RbAsF6 (R-3, No. 148) by DFT-PBE -> magnetic moment 0.00 μB per atom